With LDA, we obtain for Cs2RbSn3Br9 (P-3m1) (remark: doubtful: it includes the strain energy of another functional's geometry) a mixing energy relative to CsSnBr3 and RbSnBr3 in the Pm-3m structure of -0.165 meV per atom.